formula	symmetry	system	method	remark	result
cubic BAs	F-43m	interstitial H, net spin 1 μB at charge 0 and 0 μB at charge -1, in a metastable form at charge 0	HISS	such values missed their lab check	photon energy of vertical emission on electron capture at charge 0, if radiative 0.82 eV; vertical optical transition energy for electron ionization at q = -1 1.57 eV; vertical emission energy for recombination of a valence band hole with the defect in charge state -1 0.58 eV; vertical hole photoionization energy of the defect in charge state 0 1.33 eV
cleavage of the Si-Si linkage in the Si cluster model Si(OH)3-Si(OH)3 by aqueous F⁻	-	3 further explicit waters, etchant at 1 mol/L, associative path	PBE0-D3(BJ)/SMD//B3LYP-D4	this method missed its lab check	Gibbs free energy barrier at 25 °C (largest rise from the reactants or any preceding minimum) 77.6 kJ mol⁻¹; log10 k (Eyring, per bond, k in s⁻¹, 25 °C, 1 M etchant) -0.8
antipolar o-HfO2 (Pbca) with 3.12% of cation sites occupied by Ca and 3.12% by W	-	stress-free, one quasi-random Hf30CaWO64 cell	r2SCAN+rVV10	-	cell volume per cation 32.94 Å^3
the reaction SiH2Cl2* → SiHCl2* + H* on Si-terminated IrSi(011) (axes b < a < c) precovered with 5.1 F per nm²	-	1.57 nm² cell	rev-vdW-DF2	-	Si-H bond length in the transition state (breaking bond) 1.65 Å; magnitude of the imaginary vibrational wavenumber at the saddle point, slab kept rigid 54 cm⁻¹; net Bader charge of the adsorbate at the transition state 0.19 e; ZPE difference between transition state and initial state 0.00 eV
amorphous Ga-Zn-O with Ga:Zn = 1:1	-	O atom (bonded to 2 Ga and 1 Zn; 2.55 Å from the defect) at interstitial H (charge +1; as a hydroxyl; nearest metals Zn at 2.3 Å, Zn at 2.4 Å, Zn at 2.4 Å, Zn at 2.6 Å and Ga at 3.6 Å)	HSE06 on r2SCAN geometries	such values missed their lab check; a learned potential made the glass	¹⁷O C_Q 5.42 MHz
reactant complex of the gas-phase reaction MoH2Cp2 + Si(NH2)(OSiH3)3 → MoH(NHSi(OSiH3)3)Cp2 + H2	-	singlet; second reactant: a molecular model of an amino group on oxide; surface modeled: silicon oxynitride	ωB97X-D3(BJ)	-	Mo-H internuclear distance for the bond broken in going from reactants to products 1.68 Å; Mayer bond order (MBO) of the Mo–H bond cleaved during the reaction 0.84; H-N internuclear distance for the bond broken in going from reactants to products 1.01 Å; Mayer bond order (MBO) of the H–N bond cleaved during the reaction 0.88; Mo–N distance (bond formed in the reaction) 4.01 Å; MBO of the Mo–N bond that forms in the reaction 0.00
amorphous In-Zn-O with In:Zn = 1:2	-	O atom (bonded to 2 In and 2 Zn; to 1 In and 3 Zn without the defect; 1.57 Å from the defect) at an O vacancy (charge +2; the missing O was bonded to 2 In and 2 Zn; nearest metals Zn at 1.9 Å, In at 1.9 Å, Zn at 2.0 Å, In at 2.5 Å and Zn at 3.0 Å)	r2SCAN	not checked against measurements; a learned potential made the glass; without the cell's charged background, about 0.2 eV higher per unit of positive charge; with the core hole its sign may differ	O 1s binding energy shift without final-state effects, relative to the O average in the defect-free film 0.36 eV; O 1s binding energy shift in the initial-state approximation, relative to the same atom without the defect 0.69 eV
PtF6 adsorbed on Si-terminated PtSi(011) (axes b < a < c) precovered with 3.8 CH3 per nm²	-	1.58 nm² cell	rev-vdW-DF2	an adsorbed state may be short-lived; it may split as it lands	net Bader charge of the adsorbate -1.95 e; work function shift upon adsorption 1.49 eV; largest harmonic frequency of the adsorbed species 601 cm⁻¹